Simulation summary

According to full matrix elements in PBEsol, on HSE06's bands, PbAu₂Cl₈ (I422, #97) has a full-matrix-element hole mobility of 2 cm²/Vs.
At the full matrix elements in PBEsol, on HSE06's bands level, Li₂Al₂Te₃Se (C2, #5) (carriers: holes) shows a full-matrix-element hole mobility of 75 cm²/Vs.
According to full matrix elements in PBEsol, on HSE06's bands, Na3HTe (Pm-3m) (carriers: holes) has a full-matrix-element hole mobility of 7 cm²/Vs.
According to full matrix elements in PBEsol, on HSE06's bands, WB2Se3S (P3m1) has a full-matrix-element hole mobility of 300 cm²/Vs.
According to full matrix elements in PBEsol, on HSE06's bands, LaHSe (P6₃/mmc, #194) has a full-matrix-element hole mobility of 59 cm²/Vs.
At the full matrix elements in PBEsol, on HSE06's bands level, cubic perovskite CsMgH₃ (carriers: holes) shows a full-matrix-element hole mobility of 150 cm²/Vs.
According to full matrix elements in PBEsol, on HSE06's bands, CsCl-type TlI (Pm3̄m, #221) has a full-matrix-element hole mobility of 39 cm²/Vs.